Simulation summary

1. amorphous InGaZnO4 (a-InGaZnO4), Zn atom (bonded to 4 O; 3.47 Å from the defect) at an O vacancy (charge +2; the missing O was bonded to 1 In, 1 Ga and 2 Zn; nearest metals Zn at 1.9 Å, Ga at 2.1 Å, Zn at 2.5 Å, In at 3.0 Å and Ga at 3.1 Å): DFT (r2SCAN) (remark: such values missed their lab check; a learned potential made the glass) C_Q (e²qQ/h) of ⁶⁷Zn -30.5 MHz, asymmetry parameter of the nuclear quadrupole interaction 0.79
2. amorphous In-Zn oxide (In:Zn = 1:3), Zn atom (bonded to 4 O; 3.69 Å from the defect) at an O vacancy (charge +2; the missing O was bonded to 1 In and 3 Zn; nearest metals In at 2.1 Å, Zn at 2.3 Å, Zn at 2.7 Å, Zn at 3.1 Å and Zn at 3.2 Å): DFT (r2SCAN) (remark: such values missed their lab check; a learned potential made the glass) C_Q (e²qQ/h) of ⁶⁷Zn 24.2 MHz, asymmetry parameter of the nuclear quadrupole interaction 0.17
3. amorphous gallium-zinc oxide (1:2 Ga:Zn), Zn atom (bonded to 4 O at 1.94 to 1.99 Å), defect-free, quenched sample 1: HSE06 on r2SCAN geometries (remark: such values missed their lab check; a learned potential made the glass) C_Q (e²qQ/h) of ⁶⁷Zn -12.9 MHz
4. amorphous multicomponent oxide with In, Ga and Zn cations in a mole ratio of 1:3:6, Zn atom (bonded to 4 O; 3.62 Å from the defect) at an O vacancy holding one H (charge +1; as H on metal; the missing O was bonded to 2 Ga and 1 Zn; nearest metals Ga at 1.8 Å, Zn at 2.3 Å, Ga at 2.3 Å, Zn at 3.1 Å and Ga at 3.1 Å): LAK on r2SCAN geometries (remark: such values missed their lab check; a learned potential made the glass; the sign means little, as η is near 1) C_Q (e²qQ/h) of ⁶⁷Zn 18.7 MHz
5. amorphous gallium-zinc oxide (1:5 Ga:Zn), Zn atom (bonded to 3 O; 3.89 Å from the defect) at an O vacancy holding one H (charge +1; as H on metal; the missing O was bonded to 4 Zn; nearest metals Zn at 1.7 Å, Zn at 2.1 Å, Zn at 2.8 Å, Zn at 3.2 Å and Zn at 3.6 Å): HSE06 on r2SCAN geometries (remark: such values missed their lab check; a learned potential made the glass; includes a lasting rearrangement of the glass) C_Q (e²qQ/h) of ⁶⁷Zn 51.9 MHz
6. amorphous multicomponent oxide with In, Ga and Zn cations in a mole ratio of 4:2:3, Zn atom (bonded to 5 O at 1.94 to 2.20 Å), defect-free, quenched sample 5: DFT (r2SCAN) (remark: such values missed their lab check; a learned potential made the glass) C_Q (e²qQ/h) of ⁶⁷Zn -21.2 MHz, asymmetry parameter of the nuclear quadrupole interaction 0.08
7. amorphous multicomponent oxide with In, Ga and Zn cations in a mole ratio of 1:1:2, Zn atom (bonded to 4 O; 2.75 Å from the defect) at interstitial H (charge -1; as a hydroxyl; nearest metals Zn at 2.3 Å, Zn at 2.4 Å, In at 2.5 Å, Zn at 2.8 Å and Zn at 3.1 Å): DFT (r2SCAN) (remark: such values missed their lab check; a learned potential made the glass; metals trap two of the electrons, and in HSE06 such forms are almost never as stable as charge +1) C_Q (e²qQ/h) of ⁶⁷Zn 16.4 MHz, asymmetry parameter of the nuclear quadrupole interaction 0.41
8. amorphous gallium-zinc oxide (1:1 Ga:Zn), Zn atom (bonded to 4 O; 2.67 Å from the defect) at interstitial H (charge -1; as a hydroxyl; nearest metals Ga at 2.4 Å, Zn at 2.4 Å, Zn at 2.7 Å, Zn at 3.1 Å and Zn at 3.2 Å): DFT (r2SCAN) (remark: such values missed their lab check; a learned potential made the glass; metals trap two of the electrons, and in HSE06 such forms are almost never as stable as charge +1; includes a lasting rearrangement of the glass) C_Q (e²qQ/h) of ⁶⁷Zn -23.4 MHz, asymmetry parameter of the nuclear quadrupole interaction 0.27